Calculated properties

a-InGaZnO (In:Ga:Zn = 3:2:1), O atom (bonded to 2 In, 1 Ga and 1 Zn at 1.87 to 2.23 Å), defect-free, melt-quenched sample 5 | r²SCAN with semicore states (remark: such values missed their lab check; a learned potential made the glass) | quadrupole coupling C_Q of ¹⁷O -2.88 MHz
low-density amorphous structure of InGaZnO₄ at 5.53 grams per cubic centimetre, O atom (bonded to 2 Ga and 1 Zn; 2.56 Å from the defect) at an O vacancy holding two H (charge 0; as two H on metals; the missing O was bonded to 3 In and 1 Ga; nearest metals Ga at 1.9 Å, In at 2.3 Å, In at 2.4 Å, In at 2.8 Å and Zn at 3.3 Å) | DFT (r2SCAN) (remark: such values missed their lab check; a learned potential made the glass; includes a lasting rearrangement of the glass) | quadrupole coupling C_Q of ¹⁷O 5.28 MHz | field-gradient asymmetry η 0.62
amorphous InZnO_x (In/Zn = 5/1), O atom (bonded to 4 In; 3.23 Å from the defect) at an O vacancy (charge +2; the missing O was bonded to 2 In and 1 Zn; nearest metals Zn at 2.3 Å, In at 2.3 Å, In at 2.5 Å, Zn at 3.0 Å and Zn at 3.1 Å) | DFT (r2SCAN) (remark: such values missed their lab check; a learned potential made the glass) | quadrupole coupling C_Q of ¹⁷O -2.42 MHz | field-gradient asymmetry η 0.77
a-InGaZnO (In:Ga:Zn = 2:3:1), O atom (bonded to 2 In and 1 Ga; 2.44 Å from the defect) at an O vacancy holding one H (charge -1; as H on metal; the missing O was bonded to 2 In, 1 Ga and 1 Zn; nearest metals In at 1.7 Å, Zn at 2.2 Å, Ga at 2.3 Å, In at 3.1 Å and Ga at 3.4 Å) | LAK on r²SCAN geometries (remark: such values missed their lab check; a learned potential made the glass; it may ionize in a larger cell; metals trap two of the electrons, and in HSE06 such forms are almost never as stable as charge +1) | quadrupole coupling C_Q of ¹⁷O 5.11 MHz
a-InGaZnO (In:Ga:Zn = 1:2:1), O atom (bonded to 2 Ga and 1 Zn; 3.23 Å from the defect) at interstitial H (charge -1; as a hydroxyl; nearest metals Zn at 2.5 Å, Ga at 2.5 Å, Ga at 2.6 Å, Zn at 2.9 Å and Ga at 3.1 Å) | HSE06 on r²SCAN geometries (remark: such values missed their lab check; a learned potential made the glass; it may ionize in a larger cell; metals trap two of the electrons, and in HSE06 such forms are almost never as stable as charge +1; includes a lasting rearrangement of the glass) | quadrupole coupling C_Q of ¹⁷O 5.25 MHz
amorphous In-Ga-Zn oxide (In:Ga:Zn = 1:3:6), O atom (bonded to 3 Ga; to 3 Ga and 1 Zn without the defect; 2.27 Å from the defect) at an O vacancy (charge +2; the missing O was bonded to 1 Ga and 3 Zn; nearest metals Zn at 2.2 Å, Ga at 2.3 Å, Zn at 2.5 Å, Zn at 2.6 Å and Ga at 3.1 Å) | HSE06 on r²SCAN geometries (remark: such values missed their lab check; a learned potential made the glass; includes a lasting rearrangement of the glass) | quadrupole coupling C_Q of ¹⁷O 5.93 MHz
amorphous In-Ga-Zn oxide (In:Ga:Zn = 2:1:3), O atom (bonded to 4 In; 3.07 Å from the defect) at interstitial H (charge -1; as a hydroxyl; nearest metals Zn at 2.5 Å, Zn at 2.6 Å, Zn at 2.6 Å, Ga at 2.7 Å and In at 2.7 Å) | LAK on r²SCAN geometries (remark: such values missed their lab check; a learned potential made the glass; it may ionize in a larger cell; metals trap two of the electrons, and in HSE06 such forms are almost never as stable as charge +1) | quadrupole coupling C_Q of ¹⁷O 2.35 MHz
amorphous InGaO_x (In/Ga = 1/2), O atom (bonded to 3 Ga; 3.78 Å from the defect) at an O vacancy holding one H (charge -1; as H on metal; the missing O was bonded to 3 Ga; nearest metals Ga at 1.6 Å, In at 2.2 Å, Ga at 2.3 Å, Ga at 2.9 Å and Ga at 3.4 Å) | HSE06 on r²SCAN geometries (remark: such values missed their lab check; a learned potential made the glass; metals trap two of the electrons, and in HSE06 such forms are almost never as stable as charge +1) | quadrupole coupling C_Q of ¹⁷O 6.02 MHz